Calculated properties

Cr(Ni) in dinickel silicide (Ni2Si) (space group Pnma, No. 62) (energetically preferred site among the inequivalent ones) was studied in PBEsol on r²SCAN geometries (remark: not checked against measurements), where its solution energy of Cr relative to bulk Cr and bulk Ni equals 1.13 eV.
Within r²SCAN, an O atom (bonded to 1 Ga and 2 Zn; to 1 Ga and 3 Zn without the defect; 2.81 Å from the defect) at an O vacancy holding one H (charge +1; as H on metal; the missing O was bonded to 1 Ga and 2 Zn; nearest metals Zn at 1.7 Å, Zn at 1.8 Å, Ga at 2.9 Å, Zn at 3.0 Å and Zn at 3.5 Å) in amorphous GaZnO_x (Ga/Zn = 1/5) (remark: not checked against measurements; a learned potential made the glass; without the cell's charged background, about 0.2 eV higher per unit of positive charge; with the core hole its sign may differ) is found to have an O 1s binding energy shift without final-state effects, relative to the O average in the defect-free film of -0.09 eV and an initial-state O 1s core-level binding energy shift relative to the same atom in the defect-free structure of -0.33 eV.
Within HSE06, missing oxygen atom in amorphous In-Zn oxide with an In-to-Zn atomic ratio of 1:3 (structure 1, 153 atoms per cell) (remark: a learned potential made the glass; not checked against measurements; the RPA puts such levels lower in energy) is found to have a (+2/0) charge transition level below the conduction band minimum, between the most stable site of each charge state of -0.47 eV.
Within HSE06, nitrogen vacancy near the a-Al2O3/a-Si3N4 interface (site in the amorphous Si3N4 film, 4.1 Å off interface 2, CN = 2 (Si)) (remark: one site in one model; a metastable level; the glass itself may hold the carrier; its rebonding leaves an atom further out short of a bond; not converged with the cell's size; this method missed its lab check) is found to have a vertical charge transition level above the VBM of amorphous Si3N4 (charge +3 → +2) of 2.48 eV, a lattice relaxation energy following the vertical +3 → +2 transition of 1.89 eV and a mass-weighted structural difference between the equilibrium geometries in charge states +3 and +2 of 3.6 amu^½ Å.
Within RPBE//rev-vdW-DF2, the reaction Si2H6* → 2 SiH3* on Si-terminated tetragonal MoSi2(112) precovered with 1.8 C6H6 per nm² (1.65 nm² cell) is found to have a transition-state level on the energy profile, with the gas-phase reactant as zero of 1.51 eV.
Within r²SCAN+rVV10, the reaction O-BF2* + H2O → O-BF(OH)* + HF (co-reactant's ligand exchange; following O-H* + BF3 → O-BF2* + HF; the grafted B is bonded to one O of the surface) on α-cristobalite SiO2(101) with 4.9 single silanols per nm² (1.63 nm² cell) (remark: this method missed its lab check on barriers) is found to have an activation energy from the adsorbed state of 0.76 eV, an energy of the activated complex with the isolated reactants taken as zero of -0.19 eV, a backward activation energy from the adsorbed product complex of 0.28 eV and a maximum rise in energy from any state to a later one on the full reaction and desorption profile of 1.02 eV.
Within HSE06, N on O's site next to a vacancy of O in β-Ga2O3 (space group C2/m) (on the O site with 4 Ga neighbours at a mean 2.01 Å and the O site with 4 Ga neighbours at a mean 2.01 Å, net spin 1 μB at charge +2 and 0 μB at charge +1, in a metastable form at charge +2) (remark: such values missed their lab check) is found to have a reorganisation energy λ for q = +2, starting at the q = +1 equilibrium geometry of 1.29 eV, a Huang–Rhys S of the final charge state +2 after a vertical transition at the geometry of charge state +1 of 37, an energy of the effective phonon mode at charge +2, 1D configuration coordinate for the +2/+1 transition of 30 meV, a reorganisation energy λ for q = +1, starting at the q = +2 equilibrium geometry of 1.60 eV, a Huang–Rhys S of the final charge state +1 after a vertical transition at the geometry of charge state +2 of 36 and an energy of the effective phonon mode at charge +1, 1D configuration coordinate for the +2/+1 transition of 41 meV.
Within r²SCAN+rVV10, a free-standing fluorite (Fm-3m) CeO2(111) slab with 5 cation layers (lateral cell dimensions optimized, as-cut areas used, no adsorbates) (remark: the same calculation in HSE06 missed its lab check; the k-mesh can miss a band edge) is found to have an ionisation energy from the bulk band edge (mean of both faces) of 6.74 eV.
The band of the rock of SiH2 bonded to two Ge (one mode per cell) at the reacting site after the step SiH2(g) → SiH2* (at neighbouring atoms of two dimers in one row (bare Ge and bare Ge)) on adsorbate-free Si(001)-(2x1) (2.4 nm² surface cell) was studied in r²SCAN+rVV10 (remark: not checked against measurements; the product may have lower forms), where its IR intensity per cell with the field normal to the surface equals 0.5 km/mol.
A C atom (in C12H21O2Ti; bonded to 3 H and O; one of 2 alike) of the adsorbed product of the step O-H* + Ti(C5Me5)(OMe)3 → O-Ti(C5Me5)(OMe)2* + MeOH on hydroxylated anatase TiO2(001), with 4.7 terminal OH per nm² (coverage 0.78 per nm²) was studied in r²SCAN ΔSCF on r²SCAN+rVV10 geometries (remark: not checked against measurements; the real surface's full reconstruction is left out; the product may have lower forms), where its core-level C 1s binding-energy shift (relative to C bonded to 3 H and O in gaseous Ti(C5Me5)(OMe)3) equals 0.00 eV, its initial-state part of the C 1s shift (relative to C bonded to 3 H and O in gaseous Ti(C5Me5)(OMe)3) equals 0.95 eV and its final-state (screening) part of the C 1s shift (relative to C bonded to 3 H and O in gaseous Ti(C5Me5)(OMe)3) equals -0.95 eV.
Within r²SCAN on r²SCAN+rVV10 geometries, a free-standing (-111) film of 6 cation layers cut from monoclinic (P21/c) ZrO2 (bare, doped with 1 Ta for Zr and 1 N for O per 44 Å² cell, dopants in the outermost cation layer) (remark: the same calculation in r2SCAN+rVV10 missed its lab check) is found to have a segregation energy from the film center, negative if favorable of -0.412 eV per Ta.
Within r²SCAN, an O atom (bonded to 2 Ga and 1 Zn; 3.57 Å from the defect) at interstitial H (charge -1; as a hydroxyl; nearest metals Ga at 2.5 Å, Ga at 2.5 Å, Ga at 2.6 Å, Ga at 3.0 Å and Ga at 3.1 Å) in amorphous GaZnO_x (Ga/Zn = 2/1) (remark: not checked against measurements; a learned potential made the glass; metals trap two of the electrons; includes a lasting rearrangement of the glass; without the cell's charged background, about 0.2 eV higher per unit of positive charge; with the core hole its sign may differ) is found to have an O 1s binding energy shift without final-state effects, relative to the O average in the defect-free film of 0.14 eV and an initial-state O 1s core-level binding energy shift relative to the same atom in the defect-free structure of -0.13 eV.
The mean spectrum of 8 random O atoms in amorphous InGaO_x (In/Ga = 1/1) (quenched structure 8, no defects, broadening of 1 eV, energy axis shifted so the ZnO peak matches experiment) was studied in LAK with a full core hole on r²SCAN geometries (remark: not checked against measurements; a learned potential made the glass), where its σ_peak (O K-edge absorption, 1st of 2 peaks) equals 1.07 Mb and its X-ray absorption cross-section σ at the 2nd of 2 O K-edge peaks equals 0.79 Mb.
C on O's site next to a vacancy of O in monoclinic HfO2 (space group P21/c) (on the O site with 4 Hf neighbours at a mean 2.20 Å and the O site with 3 Hf neighbours at a mean 2.08 Å, net spin 0 μB at charge 0 and 1 μB at charge -1) was studied in DD-r²SCAN, where its (0/−) thermodynamic transition level above the valence band edge equals 4.98 eV and its (0/−) thermodynamic transition level below the conduction band edge equals 1.60 eV.
An In atom (in C2H6In; bonded to 2 C, and to Ge of the surface) of the adsorbed product of the step Ge-H* + InMe3 → Ge-InMe2* + CH4 on Ge(100)-(2×1), with one H on each dimer atom (coverage 0.78 per nm²) was studied in r²SCAN ΔSCF on r²SCAN+rVV10 geometries (remark: not checked against measurements; the product may have lower forms), where its ΔCEBE(In 3d5/2) relative to In bonded to 3 C in gas-phase InMe3 equals -1.31 eV, its initial-state effect on the In 3d5/2 BE shift, referenced to In with 3 C neighbours in gas-phase trimethylindium equals 0.90 eV and its final-state term of the In 3d5/2 CLS (total minus initial-state part) relative to In bonded to 3 C in gaseous InMe3 equals -2.21 eV.
the gas-phase formation of AlH(CH3)(PH2) and CH4 from AlH(CH3)2 and PH3 by protonolysis was studied in transition-state theory with Eckart tunneling on CCSD(T)//ωB97X-D3(BJ) (remark: the same calculation in ωB97M-V missed its lab check on rates), where its log10(k_∞/cm³ molecule⁻¹ s⁻¹) at 100 °C equals -26.5, its log10(k_∞/cm³ molecule⁻¹ s⁻¹) at 200 °C equals -23.8, its log10(k_∞/cm³ molecule⁻¹ s⁻¹) at 300 °C equals -21.9 and its log10(k_∞/cm³ molecule⁻¹ s⁻¹) at 400 °C equals -20.6.
The band of the symmetric C-H stretch of CH2 bonded to two C (2 modes per cell) at the reacting site after the step Ru(EtCp)2 → C14H17Ru* + H* (Ru(EtCp)2 dissociates at a C-H bond of an ethyl's CH3) on bare Ir(111) (1.0 nm² cell) was studied in rev-vdW-DF2 (remark: the product may have lower forms), where its mean length of the bonds involved in the stretch equals 1.108 angstrom.
Within r²SCAN-D4/SMD//B3LYP-D4, the aqueous oxidation of the Ge-Ge bond of GeH-Ge at a corner of a ten-atom cage cut from germanium and capped with H, as on a (111) face (a cluster model of germanium) by HO2⁻ (3 additional explicit water molecules, 1 M etchant, stepwise oxidation) (remark: this method missed its lab check; no saddle was found, so a constrained structure stands in for it; in ωB97M-V/SMD it lies below a neighboring minimum, so is no barrier from that side) is found to have a Gibbs free energy of the first transition state (Ge-O bond formation) relative to the separated reactants at 25 °C of 85.6 kJ/mol.
Within PBEsol on r²SCAN geometries, solute Mn atoms in titanium diboride (TiB2) (space group P6/mmm, No. 191) (chemical potentials bounded by the elemental phases or spontaneous vacancy formation, competing compounds not considered) (remark: the same calculation in r2SCAN missed its lab check; may not be converged with the cell's size; this route is in doubt) is found to have a Ti-rich equilibrium activation enthalpy of diffusion via V_Ti, with its most stable site as the zero of energy of 10.94 eV and a Q (V_Ti mechanism, equilibrium, B-rich, from the most stable site) of 7.55 eV.
the gas-phase dissociative electron attachment e⁻ + MoCp(OH)2 → MoCp(OH)⁻ + OH was studied in CCSD(T)//ωB97X-D3(BJ) (remark: not checked against measurements; a ground state's spin is unsure), where its minimum energy thermochemically required for the reaction at 0 K equals 3.26 eV.
Within HSE06, the V_SiH_2 complex near the SiO2/Si0.75Ge0.25(001) interface with the Si0.75Ge0.25 strained to Si (0.9 Å deep in Si0.75Ge0.25, measured from interface 1) (remark: one site in one model; the defect moves or rebonds away from this site; includes a wider rearrangement of the stack; not checked against measurements) is found to have an energy released on binding 2 free H atoms at constant charge 0 of 5.74 eV, a binding energy relative to 2 free H atoms (positive if bound), Fermi level at the VBM of Si0.75Ge0.25 of 5.74 eV, a binding energy relative to 2 free H atoms (positive if bound), Fermi level at mid-gap of Si0.75Ge0.25 of 5.74 eV and a binding energy w.r.t. 2 gas-phase H atoms (positive when bound), Fermi level at the conduction band edge of Si0.75Ge0.25 of 5.47 eV.
Within PBEsol ΔSCF on r²SCAN geometries, a Hf atom (bonded to 6 O at 2.02 to 2.71 Å and 1 N at 2.14 Å; bonded to the added N; 3.0 Å into the orthorhombic Hf0.5Zr0.5O2 from the electrode's outer plane that the polarization points away from) at N on O's site (1.3 Å outside the electrode's outer plane that the polarization points away from) in a stack of W(001)/Hf0.5Zr0.5O2 (orthorhombic)/W(001) + 6.0 O/nm² (remark: atoms' shifts narrowly missed their lab check; one small model of the interface; the stack has a lower, rebuilt form; the oxide's binding energies are probably too high) is found to have a ΔBE (Hf 4f, Fermi-referenced solid minus vacuum-referenced HfF4 gas) of -8.90 eV.
An O atom (bonded to 1 H at 0.98 Å, 1 Si at 1.66 Å and 1 Hf at 2.35 Å; bonded to the added H; 0.7 Å into the amorphous SiO2 from the interface) at interstitial H (charge +1; 0.9 Å into the amorphous SiO2 from the interface) in a stack of amorphous HfO2 on amorphous SiO2 was studied in r²SCAN ΔSCF on HSE06 geometries (remark: atoms' shifts narrowly missed their lab check; one small model of the interface; includes this model's interface dipole), where its O 1s BE shift (reference: mean peak position inside the amorphous HfO2, defect absent) equals 3.12 eV.
Within B2GP-PLYP-D3(BJ)//ωB97X-D3(BJ), the gas-phase dissociative ionization e⁻ + BMe2(hfac) → BMe2⁺ + hfac + 2 e⁻ (hfac: hexafluoroacetylacetonato) (remark: not checked against measurements) is found to have a minimum energy thermochemically required for the reaction at 0 K of 11.72 eV.
Within DD-PBE0 on HSE06 geometries, the (F(O) + Hf(Y)) complex in cubic yttria (space group Ia-3, No. 206) (charge -1, spin 1/2, on the Y site with 6 O at a mean 2.28 Å, about C1 symmetry, nucleus: O with 4 Y at 2.23 to 2.28 Å, 4.06 Å from the atom with the most spin) is found to have an a_iso(¹⁷O) of -14.4 MHz, a ¹⁷O anisotropic hfi parameter (A∥ − a)/2 of -3.37 MHz, a ¹⁷O quadrupole coupling constant of -0.83 MHz and an atomic spin population (Voronoi partitioning) of 0.062 electrons.
Within ωB97X-D3(BJ), WOF4 + H2S → W(OH)(SH)F4 (addition, gas phase) is found to have an entropy change from separated reactants to the transition state on the singlet potential energy surface at 298 K and 1 bar of -143.7 J/(mol K) and a ΔZPVE from the separated reactants to the singlet TS of 0.0 kJ/mol.
Within r²SCAN + Kubo-Greenwood on PBEsol geometries, disorder due to antisite defects in Al1 Pt1 (space group P213, No. 198) (S_LRO = 0.00, versus 1 for the ordered crystal and 0 for random site occupancy, static ions, orientational average) (remark: not checked against measurements; the lattice partly rebuilt itself on relaxing; a cell changed shape, which a film might not allow; not fully relaxed) is found to have a residual (zero-temperature) resistivity of 136 μΩ cm.
the acid dissociation [Au(C5H7O2)(H2O)] ⇌ [Au(C5H7O2)(OH)]⁻ + H⁺ in water (ligand, in any protonation state: acetylacetonate) was studied in DLPNO-CCSD(T)/CBS//B3LYP-D4 plus ωB97M-V/SMD solvation with no outer waters and a literature proton hydration energy (remark: the same calculation in ωB97M-V/SMD missed its lab check; the method's mean absolute error on like measurements is 4.4 log units), where its pKa (25 °C) equals 9.3.
The (Ga(Zn) + V(O)) complex in B4 zinc oxide (N↑ − N↓ equivalent to 0 μB at q = +3 and 1 μB at q = +2, higher-lying local minimum at q = +3) was studied in DD-r²SCAN (remark: one charge is never the lowest (negative U); the pair isn't bound at some charges; such values missed their lab check), where its vertical photoionisation energy for electron release from charge state +2 equals 3.12 eV and its classical (Franck-Condon) emission energy for radiative hole capture at charge +2 equals 0.23 eV.
Within r²SCAN+rVV10, the etch step *AsH2 + *AsH → *As + AsH3(g) (AsH3 forming from AsH2 and a neighbouring AsH; once the site has reacted with 3 HBr) on clean In0.5Ga0.5As(110) surface (cell area 1.46 nm²) (remark: its k-points omit Γ, so the gap may be too wide; the alloy is an ordered stand-in; the initial surface may have a lower form) is found to have a computed band gap of the thin slab before the reaction step, including surface states of 1.66 eV.
Within r²SCAN+rVV10//rev-vdW-DF2, SiH3N(CH3)2 on CH3-covered, Si-terminated TaSi2(10-12) (CH3 coverage 7.9 nm⁻²) (supercell area of 1.53 nm²) (remark: the same calculation in rev-vdW-DF2 missed its lab check on clean surfaces; the surface itself rearranges; an adsorbed state may be short-lived; it may split as it lands; the layer has a lower arrangement that the search missed) is found to have an adsorption energy ΔE_ads (exothermic negative) of -0.49 eV.
the reaction Al(C2H5)(EtCp)* → Al(EtCp)* + C2H5* on Al/Ru-terminated RuAl(110) was studied in harmonic transition-state theory on optB88-vdW//rev-vdW-DF2 (remark: the same calculation in rev-vdW-DF2 missed its lab check on barriers; an adsorbate's ring lies on the surface, and has nearly left its metal), where its log₁₀ of the forward rate constant k_f (s⁻¹) at 200 °C equals 6.3, its log₁₀ of the forward rate constant k_f (s⁻¹) at 300 °C equals 7.2 and its log₁₀ of the forward rate constant k_f (s⁻¹) at 400 °C equals 7.9.